compound, case, functional, remark, interatomic distance from Mn to each of its 3 nearest C among the neighbours of Mn and of its original site [angstrom], Mn–C stretching force constant for the 3 nearest C atoms among the neighbors of Mn and of its initial site [eV/Å²], interatomic distance from Mn to each of its 3 nearest Si among the neighbours of Mn and of its original site [angstrom], Mn–Si stretching force constant for the 3 nearest Si atoms among the neighbors of Mn and of its initial site [eV/Å²], distance r(Mn–Si) to the 4th nearest Si (counting atoms neighbouring Mn or its site before relaxation) [angstrom], k_stretch(Mn–Si) for the 4th closest Si to Mn among those adjacent to it or to its initial site [eV/Å²]
3C-silicon carbide, "Mn replacing C, q = +2, 3 unpaired spins, Mn relaxed into an interstitial-vacancy-like geometry", HSE06 hybrid DFT, "from a small supercell, whose images affect the defect strongly", 2.08, 6.5, 2.20, 12.7, 3.35, -1.1